Calculated properties

MeOH adsorbed on bare Au(111), coverage 0.86 per nm², intact
functional: r2SCAN+rVV10
remark: the real surface's reconstruction is left out
shortest adsorbate–surface O–Au distance: 2.57 Å
largest adsorption-induced change in C-O bond length: 0.011 Å
largest adsorption-induced change in O-H bond length: 0.005 Å
largest adsorption-induced change in C-H bond length: -0.003 Å